{"compound": "a-SiO2 with 4.1 surface OH sites per nm²", "system": "etch step (*O)2SiF2 + FNO(g) → (*O)SiF3 + *ONO (FNO breaking the Si-O back bond; once the site has reacted with 1 HF), central Si with r(Si–F) = 1.57, 1.58 Å and r(Si–O) = 1.60, 1.61 Å before reaction, scissile bond 1.61 Å, A_cell = 1.45 nm²", "method": "HSE06-D3(BJ)//r2SCAN+rVV10", "remark": "r2SCAN+rVV10 missed its lab check on barriers; a lower path may exist; one patch of a glass that a learned potential made; one site of one small amorphous model; the surface is metastable, as it has a lower form", "activation barrier (from the adsorbed state) [eV]": 0.58, "transition-state energy (relative to the separated reactants) [eV]": 0.15, "reverse barrier [eV]": 0.51}
{"compound": "Si(100)-2×1 with the dangling bond of every dimer atom saturated by one F", "system": "etch step (*Si)2(*SiF)CF → the surface without it + CF2(g) (CF2 leaving, with its neighbour's F; C in place of the reacting Si atom), periodic slab with a lateral area of 1.18 nm²", "method": "RPBE//r2SCAN+rVV10", "remark": "r2SCAN+rVV10 missed its lab check on barriers; for the first to leave a perfect terrace; the products lie above the transition state; the saddle covers only part of the step", "activation barrier [eV]": 4.38, "overall barrier (largest rise from any state to a later one, desorption included) [eV]": 5.43}